Calculated properties

GGA-PBEsol gives tetragonal HfGeTe (1 0 0) (No. 129) (5.8 Å film) a density of states within about 0.2 eV of the Fermi level of 0.758 states/eV per atom.
BEEF-vdW gives the (110) surface of MgGa5 (C2/m) (11.0 Å film) (remark: doubtful) a density of states within about 0.2 eV of the Fermi level of 0.372 states/eV per atom.
GGA-PBEsol gives hexagonal SrCuAs (No. 194) a density of states within about 0.2 eV of the Fermi level of 0.111 states/eV per atom.
HISS predicts that trigonal RhCu2Al3 (No. 164) has a density of states within about 0.2 eV of the Fermi level of 0.172 states/eV per atom.
HISS predicts that a (100) film of Ni5Ge (about 11 Å thick, with Pt for the outermost Ni) has a density of states within about 0.2 eV of the Fermi level of 0.224 states/eV per atom, a spin polarisation near the Fermi level of -0.52 % and a largest spin moment on one atom of 0.980 μB.
AM05 gives tetragonal Sc2Zn2Al (No. 127) (remark: doubtful) a density of states within about 0.2 eV of the Fermi level of 0.649 states/eV per atom.
r²SCAN gives rhombohedral YNi4Ga2Al (11-20) (No. 166) (4.0 Å film) a density of states within about 0.2 eV of the Fermi level of 0.697 states/eV per atom.
r²SCAN gives tetragonal TiPt (1 1 0) (No. 123) (9.8 Å film) a density of states within about 0.2 eV of the Fermi level of 1.273 states/eV per atom.